Calculated properties

1. p(2×2) asymmetric-dimer model of clean Si(100), recoil ejection of Si from the surface, kick along the outward normal to the Si atom, which has 4 Si-Si bonds to the surface and lies 1.46 Å below the highest atom, 1.18 nm² cell at 0 K: r2SCAN molecular dynamics (remark: not checked against measurements) outward kinetic energy left to the Si once it has escaped (estimated after a recoil of 10.49 eV) 0.58 eV, outward kinetic energy left to the Si once it has escaped (estimated after a recoil of 11.61 eV) 1.79 eV
2. bare Si0.5Ge0.5(100), with buckled dimers (p(2×2)), recoil ejection of Si from the surface, kick 50° from the outward normal at a random open azimuth to the Si atom, which has 3 Si-Ge bonds to the surface and lies 0.88 Å below the highest atom, 1.22 nm² cell at 0 K: r2SCAN molecular dynamics (remark: not checked against measurements) outward kinetic energy left to the Si once it has escaped (estimated after a recoil of 7.029 eV) 0.09 eV, outward kinetic energy left to the Si once it has escaped (estimated after a recoil of 7.416 eV) 0.35 eV, outward kinetic energy left to the Si once it has escaped (estimated after a recoil of 8.046 eV) 0.74 eV, outward kinetic energy left to the Si once it has escaped (estimated after a recoil of 13.41 eV) 3.60 eV